{"compound": "tetragonal La₂BeSb₄", "space_group": "P4̄m2, #115", "method": "r²SCAN+rVV10", "density of states at the Fermi level [per eV per atom]": 0.33}
{"compound": "BaCaTe2", "space_group": "Pmmn", "method": "r²SCAN+rVV10", "conduction-band density-of-states effective mass [m0]": 0.93, "Nc at 300 K [cm⁻³]": 2.2e+19, "E_CB2 − E_CB1 [eV]": 0.00, "hole effective mass mp* [m0]": 0.61, "hole DOS effective mass [m0]": 0.89, "NV (300 K) [cm⁻³]": 2.1e+19}